GGA-PBEsol predicts that the band of the wag of CH2 bonded to C and Si (mixed with the rock of CH3 bonded to C; one mode per cell) at the reacting site after the step O-H* + Si(nPr)(OMe)3 → O-Si(nPr)(OMe)2* + MeOH on hydroxylated α-cristobalite SiO2(101) (single silanols, 4.9 OH/nm²) (cell area 1.6 nm²) (remark: such values missed their lab check in r2SCAN+rVV10; the product may have lower forms) has a harmonic frequency of 1191 1/cm.
r2SCAN+rVV10 gives the band of the Si-H stretch of SiH bonded to Ge and two Si (one mode per cell) at the reacting site before the step SiH4(g) → SiH3* + H* (at two bonded surface atoms (bare Ge and bare Ge)) on H-terminated Si(110) (apart from the reaction site) (cell area 1.3 nm²) a harmonic frequency of 2129 1/cm, an anharmonic frequency (Morse estimate) of 2048 1/cm and a ν̃_harm with H replaced by ²H of 1531 1/cm.
rev-vdW-DF2 predicts that the band of the symmetric N-H stretch of weakly hydrogen-bonded NH2 bonded to Si (5 modes per cell) at the reacting site before the step N-H* + Hf(NEtMe)4 → N-Hf(NEtMe)3* + HNEtMe on β-Si3N4(0001) with 6.0 NH2 and 6.0 NH per nm² (1.5 nm² cell) (remark: such values missed their lab check in r2SCAN+rVV10) has an intensity-weighted mean harmonic frequency of 3392 1/cm.
r2SCAN+rVV10 predicts that a gain peak (mostly the O-H stretch of weakly hydrogen-bonded OH bonded to two Al; the higher in wavenumber of 2 such) in the infrared difference spectrum (after less before, reacting groups only, field normal to the surface, 20 cm-1 line width) of the step O-H* + SiMe3(NMe2) → O-SiMe3* + HNMe2 on hydroxylated α-Al2O3(0001), with 15.3 bridging OH per nm² (1.4 nm² cell) (remark: such values missed their lab check in r2SCAN+rVV10; the product may have lower forms) has a harmonic frequency of 3880 1/cm.
rev-vdW-DF2 predicts that the band of the O-H stretch of hydrogen-bonded OH bonded to two Hf (3 modes per cell) at the reacting site before the step O-H* + HfCl4 → O-HfCl3* + HCl on hydroxylated monoclinic HfO2(001) slab carrying 7.6 bridging OH groups per square nanometer (cell area 1.1 nm²) (remark: such values missed their lab check in r2SCAN+rVV10) has an intensity-weighted mean harmonic frequency of 3247 1/cm.